Calculated properties

LaSc2Cu4Al (R-3m) was studied in DFT-r2SCAN, where its number of electrons in occupied 5d states per La atom equals 2.3, its occupied La 5d band center relative to the Fermi level equals -1.56 eV, its number of electrons in occupied 4f states per La atom equals 0.1, its occupied La 4f band center relative to the Fermi level equals -1.46 eV, its number of electrons in occupied 3d states per Sc atom equals 2.0 and its occupied Sc 3d band center relative to the Fermi level equals -1.94 eV.

Within r2SCAN+rVV10, LuTlGeTe3 (No. 11) is found to have a number of electrons in occupied 4s states per Ge atom of 1.7, a centroid of the occupied Ge 4s PDOS (E_VBM = 0) of -7.68 eV, a number of electrons in occupied 4p states per Ge atom of 2.3, a number of electrons in occupied 5s states per Te atom of 1.7, a centroid of the occupied Te 5s PDOS (E_VBM = 0) of -10.88 eV and a number of electrons in occupied 5p states per Te atom of 4.4.

Within DFT-r2SCAN, Tl11Cd2Cs5 (No. 38) is found to have a number of electrons in occupied 6p states per Tl atom of 1.9 and an occupied Tl 6p band center relative to the Fermi level of -2.36 eV.

Within r2SCAN+rVV10, C12H12Cu3N8 (P-1) is found to have a number of electrons in occupied 1s states per H atom of 0.7 and a centroid of the occupied H 1s PDOS (E_VBM = 0) of -7.52 eV.

Zr2PaLi3Se6 (No. 12) was studied in DFT-r2SCAN, where its number of electrons in occupied 6d states per Pa atom equals 2.7, its number of electrons in occupied 5f states per Pa atom equals 1.8, its occupied Pa 5f band center relative to the Fermi level equals -1.31 eV, its number of electrons in occupied 4d states per Zr atom equals 2.9, its occupied Zr 4d band center relative to the Fermi level equals -3.01 eV and its number of electrons in occupied 4p states per Se atom equals 4.7.

Au2BaGeS4 (No. 23) was studied in r2SCAN+rVV10, where its number of electrons in occupied 5p states per Ba atom equals 6.0, its centroid of the occupied Ba 5p PDOS (E_VBM = 0) equals -13.37 eV, its number of electrons in occupied 5d states per Au atom equals 9.6, its centroid of the occupied Au 5d PDOS (E_VBM = 0) equals -3.68 eV, its number of electrons in occupied 4s states per Ge atom equals 1.2 and its centroid of the occupied Ge 4s PDOS (E_VBM = 0) equals -10.98 eV.

Os2BiO6 (No. 15) was studied in DFT-r2SCAN, where its number of electrons in occupied 6s states per Bi atom equals 1.7, its occupied Bi 6s band center relative to the Fermi level equals -9.72 eV, its number of electrons in occupied 6p states per Bi atom equals 1.3, its occupied Bi 6p band center relative to the Fermi level equals -5.14 eV, its number of electrons in occupied 5d states per Os atom equals 5.5 and its occupied Os 5d band center relative to the Fermi level equals -4.69 eV.

ZrTh2Ba3As6 (No. 12) was studied in r2SCAN+rVV10, where its number of electrons in occupied 5p states per Ba atom equals 6.0, its centroid of the occupied Ba 5p PDOS (E_VBM = 0) equals -13.04 eV, its number of electrons in occupied 6d states per Th atom equals 2.5, its number of electrons in occupied 5f states per Th atom equals 0.5, its centroid of the occupied Th 5f PDOS (E_VBM = 0) equals -1.06 eV and its number of electrons in occupied 4d states per Zr atom equals 2.6.